DFT (PBEsol) gives NaLaO2 (space group No. 166) a volume per atom of 19.8 Å³/atom.